Simulation summary

Crystal  Space group  Method  Result
Nb2PdAl  No. 123  r2SCAN  imaginary dielectric function ε2 (interband only) at 0.5 eV 114; imaginary dielectric function ε2 (interband only) at 0.75 eV 66; imaginary dielectric function ε2 (interband only) at 1 eV 40; imaginary dielectric function ε2 (interband only) at 1.25 eV 30; imaginary dielectric function ε2 (interband only) at 1.5 eV 23; imaginary dielectric function ε2 (interband only) at 2 eV 17
ScZrRuAl  P4mm  r2SCAN  imaginary dielectric function ε2 (interband only) at 0.5 eV 16; imaginary dielectric function ε2 (interband only) at 0.75 eV 32; imaginary dielectric function ε2 (interband only) at 1 eV 36; imaginary dielectric function ε2 (interband only) at 1.25 eV 36; imaginary dielectric function ε2 (interband only) at 1.5 eV 33; imaginary dielectric function ε2 (interband only) at 2 eV 30
PdAuIn2  No. 164  r2SCAN  imaginary dielectric function ε2 (interband only) at 0.5 eV 43; imaginary dielectric function ε2 (interband only) at 0.75 eV 38; imaginary dielectric function ε2 (interband only) at 1 eV 26; imaginary dielectric function ε2 (interband only) at 1.25 eV 21; imaginary dielectric function ε2 (interband only) at 1.5 eV 15; imaginary dielectric function ε2 (interband only) at 2 eV 9.1
CaRhZn2Ga  No. 44  r2SCAN  imaginary dielectric function ε2 (interband only) at 0.5 eV 113; imaginary dielectric function ε2 (interband only) at 0.75 eV 52; imaginary dielectric function ε2 (interband only) at 1 eV 30; imaginary dielectric function ε2 (interband only) at 1.25 eV 22; imaginary dielectric function ε2 (interband only) at 1.5 eV 16; imaginary dielectric function ε2 (interband only) at 2 eV 11
Zr2Ti2N3  No. 12  r2SCAN  imaginary dielectric function ε2 (interband only) at 0.5 eV 68; imaginary dielectric function ε2 (interband only) at 0.75 eV 41; imaginary dielectric function ε2 (interband only) at 1 eV 29; imaginary dielectric function ε2 (interband only) at 1.25 eV 23; imaginary dielectric function ε2 (interband only) at 1.5 eV 19; imaginary dielectric function ε2 (interband only) at 2 eV 19
YPdBC  No. 129  r2SCAN  imaginary dielectric function ε2 (interband only) at 0.5 eV 6.7; imaginary dielectric function ε2 (interband only) at 0.75 eV 7.5; imaginary dielectric function ε2 (interband only) at 1 eV 9.8; imaginary dielectric function ε2 (interband only) at 1.25 eV 13; imaginary dielectric function ε2 (interband only) at 1.5 eV 12; imaginary dielectric function ε2 (interband only) at 2 eV 14
Y6Te2Se  No. 12  r2SCAN+rVV10  imaginary dielectric function ε2 (interband only) at 0.5 eV 43; imaginary dielectric function ε2 (interband only) at 0.75 eV 37; imaginary dielectric function ε2 (interband only) at 1 eV 23; imaginary dielectric function ε2 (interband only) at 1.25 eV 19; imaginary dielectric function ε2 (interband only) at 1.5 eV 17; imaginary dielectric function ε2 (interband only) at 2 eV 14
PtAu5  C2/m  r2SCAN  imaginary dielectric function ε2 (interband only) at 3 eV 8.7; imaginary dielectric function ε2 (interband only) at 5 eV 5.4
Hf2AsSe2  No. 166  r2SCAN+rVV10  imaginary dielectric function ε2 (interband only) at 3 eV 7.8; imaginary dielectric function ε2 (interband only) at 5 eV 9.8
Pt2InSn  No. 59  r2SCAN  imaginary dielectric function ε2 (interband only) at 0.5 eV 21; imaginary dielectric function ε2 (interband only) at 0.75 eV 9.1; imaginary dielectric function ε2 (interband only) at 1 eV 9.3; imaginary dielectric function ε2 (interband only) at 1.25 eV 15; imaginary dielectric function ε2 (interband only) at 1.5 eV 18; imaginary dielectric function ε2 (interband only) at 2 eV 9.3
Sb4Te3  No. 166  r2SCAN+rVV10  imaginary dielectric function ε2 (interband only) at 0.5 eV 30; imaginary dielectric function ε2 (interband only) at 0.75 eV 32; imaginary dielectric function ε2 (interband only) at 1 eV 38; imaginary dielectric function ε2 (interband only) at 1.25 eV 49; imaginary dielectric function ε2 (interband only) at 1.5 eV 60; imaginary dielectric function ε2 (interband only) at 2 eV 54
CrPt2Sn4  No. 166  r2SCAN  imaginary dielectric function ε2 (interband only) at 0.5 eV 44; imaginary dielectric function ε2 (interband only) at 0.75 eV 43; imaginary dielectric function ε2 (interband only) at 1 eV 31; imaginary dielectric function ε2 (interband only) at 1.25 eV 24; imaginary dielectric function ε2 (interband only) at 1.5 eV 18; imaginary dielectric function ε2 (interband only) at 2 eV 19